First-principles data

4H-gallium selenide, 2D form, 2 monolayers by LDA → average electron effective mass 0.13 m_0
beta-vanadium pentoxide, 2D form, 2 monolayers by PBE+D3(BJ) → average electron effective mass 0.70 m_0
SnGeF₄ (space group No. 20) by GLLB-SC → average electron effective mass 0.81 m_0
InAgI₄ (space group No. 10) by r²SCAN → average electron effective mass 0.74 m_0
AlGaIn₄P₆ (space group No. 6) by optB88-vdW → average electron effective mass 0.08 m_0
Sn₂Ge₂Te₃S₃ (space group No. 4) by rVV10 → average electron effective mass 0.43 m_0
AgKBr₂ (space group No. 164) by PBE+D3 → average electron effective mass 0.30 m_0
rucklidgeite (Bi₂PbTe₄) (space group No. 166), 2D form, thickness 1 layer by optB88-vdW → average electron effective mass 0.10 m_0
Ga₂AlInSc₄N₈ (space group No. 10) by r²SCAN (remark: doubtful) → average electron effective mass 0.37 m_0
ZnHgSe₂O₈ (space group No. 6) by PW91 → average electron effective mass 0.29 m_0
Sn₂S₃Se (space group No. 12), 2D form, thickness 1 layer by PBE+D3(BJ) → average electron effective mass 0.37 m_0
β-zirconium nitride chloride by PBE+D3(BJ) → average electron effective mass 0.85 m_0
InScY₂N₄ (space group No. 8) by optB88-vdW → average electron effective mass 0.39 m_0
SnGeS₂ (space group No. 26), 2D form, 4 monolayers by rev-vdW-DF2 → average electron effective mass 0.64 m_0
Ga₇AlP₇Sb (space group No. 8) by PBE+D3(BJ) → average electron effective mass 0.16 m_0
InAlSc₄N₆ (space group No. 65) by PBE (remark: doubtful) → average electron effective mass 0.28 m_0
TiHfSrBaO₆ (space group No. 216) by PBE → average electron effective mass 0.67 m_0
Al₂BiLuO₆ (space group No. 146) by PBE → average electron effective mass 0.46 m_0
Ge₂SiCN₄O₂ (space group No. 1) by PBE+D3(BJ) → average electron effective mass 0.58 m_0
Ga₂Tl₂SeS₃ (space group No. 28) by r²SCAN → average electron effective mass 0.35 m_0
Ti₂N₂O (space group No. 36) by PBEsol+U → average electron effective mass 0.90 m_0
brucite MgH₂O₂, 2D form, 5 monolayers by PBE+D3(BJ) → average electron effective mass 0.85 m_0
Ca₂SbCl (space group No. 156) by PBE → average electron effective mass 0.35 m_0
GeSeS (space group I212121) by PBE → average electron effective mass 0.52 m_0